Simulation summary

Formula & Space group & Functional & Remark & Highest phonon wavenumber at q = 0 (without LO–TO splitting) [cm-1] \\
\hline
WInO4 & Cmmm & MACE-MPA-0 (machine-learned potential) & doubtful: it relaxed to a cell whose proportions differ from the given one's by over 8%; without LO-TO splitting & 753 \\